Simulation summary

Cs8Ta5V3N16 (P-43m), (100) surface | r2SCAN | surface energy 1.50 J/m²
Heusler Co2MnSi (Fm-3m), (100) surface | r2SCAN | surface energy 2.63 J/m²
ScHf2N (C2221), (201) surface | r2SCAN | surface energy 1.86 J/m²
CaLaGe3 (Cmcm), (010) surface | PBEsol | surface energy 0.53 J/m²
Zr4ThCeN8 (Amm2, #38), (011) face | r2SCAN | surface energy 1.64 J/m²
Hf3Si2N6 (R-3m, #166), (0001) face | r2SCAN | surface energy 0.60 J/m²
Ni9Si (Cmmm, #65), (131) face | r2SCAN | surface energy 2.27 J/m²
BePd2Li2 (Pm, #6), (101) face | r2SCAN | surface energy 1.02 J/m²
CuMg2AlS4 (Pmn21), (110) surface | r2SCAN | surface energy 0.50 J/m²
Al3InO6 (R3, #146), (01-15) face | r2SCAN | surface energy 1.83 J/m²
TiMg6O8 (Cmcm, #63), (130) face | r2SCAN | surface energy 1.26 J/m²
Pd4Ni12B (Im-3m, #229), (211) face | r2SCAN | surface energy 2.07 J/m²